Calculated properties

NaPmCr2O8 (I-4m2) by r²SCAN shifted to the HSE06 gap (remark: 4f levels left out) → direct optical absorption onset E_onset at 1 μm⁻¹ 3.74 eV, calculated onset–gap separation (E_onset − E_gap) 0.16 eV, direct optical absorption onset E_onset at 10 μm⁻¹ 4.19 eV, α_direct at λ = 589 nm 0.00 per μm, maximum theoretical PV efficiency for a 0.5-micrometer-thick absorber (direct absorption only) 0.4 %
Sr2BiNbO6 (P4mm) by r²SCAN shifted to the HSE06 gap → direct optical absorption onset E_onset at 1 μm⁻¹ 3.51 eV, calculated onset–gap separation (E_onset − E_gap) 0.39 eV, direct optical absorption onset E_onset at 10 μm⁻¹ 3.79 eV, α_direct at λ = 589 nm 0.00 per μm, maximum theoretical PV efficiency for a 0.5-micrometer-thick absorber (direct absorption only) 1.2 %
MoO2(TeO3) (P21/c) by r²SCAN+rVV10 shifted to the HSE06 gap → direct optical absorption onset E_onset at 1 μm⁻¹ 4.04 eV, calculated onset–gap separation (E_onset − E_gap) 0.13 eV, direct optical absorption onset E_onset at 10 μm⁻¹ 4.26 eV, α_direct at λ = 589 nm 0.00 per μm, maximum theoretical PV efficiency for a 0.5-micrometer-thick absorber (direct absorption only) 0.0 %
C6H18F4O2P2Si (P21/c) by r²SCAN+rVV10 shifted to the HSE06 gap → direct optical absorption onset E_onset at 1 μm⁻¹ 8.52 eV, calculated onset–gap separation (E_onset − E_gap) 0.37 eV, direct optical absorption onset E_onset at 10 μm⁻¹ 8.94 eV, α_direct at λ = 589 nm 0.00 per μm, maximum theoretical PV efficiency for a 0.5-micrometer-thick absorber (direct absorption only) 0.0 %
CdC10N2H8Br2 (Cmmm) by r²SCAN+rVV10 shifted to the HSE06 gap → direct optical absorption onset E_onset at 1 μm⁻¹ 3.49 eV, calculated onset–gap separation (E_onset − E_gap) 0.45 eV, direct optical absorption onset E_onset at 10 μm⁻¹ 4.57 eV, α_direct at λ = 589 nm 0.00 per μm, maximum theoretical PV efficiency for a 0.5-micrometer-thick absorber (direct absorption only) 1.1 %
K4Ac3BiO8 (R-3m) by r²SCAN shifted to the HSE06 gap with spin–orbit coupling → direct optical absorption onset E_onset at 1 μm⁻¹ 3.79 eV, calculated onset–gap separation (E_onset − E_gap) 0.00 eV, direct optical absorption onset E_onset at 10 μm⁻¹ 3.79 eV, α_direct at λ = 589 nm 0.00 per μm, maximum theoretical PV efficiency for a 0.5-micrometer-thick absorber (direct absorption only) 0.3 %
Cs2CeBr2Cl4 (I4/mmm) by r²SCAN+rVV10 shifted to the HSE06 gap → direct optical absorption onset E_onset at 1 μm⁻¹ 3.11 eV, calculated onset–gap separation (E_onset − E_gap) 0.23 eV, direct optical absorption onset E_onset at 10 μm⁻¹ 3.39 eV, α_direct at λ = 589 nm 0.00 per μm, maximum theoretical PV efficiency for a 0.5-micrometer-thick absorber (direct absorption only) 3.2 %
K8Cr4UO18(NO3)2 (P-1) by r²SCAN shifted to the HSE06 gap → direct optical absorption onset E_onset at 1 μm⁻¹ 4.70 eV, calculated onset–gap separation (E_onset − E_gap) 0.46 eV, direct optical absorption onset E_onset at 10 μm⁻¹ 4.88 eV, α_direct at λ = 589 nm 0.00 per μm, maximum theoretical PV efficiency for a 0.5-micrometer-thick absorber (direct absorption only) 0.0 %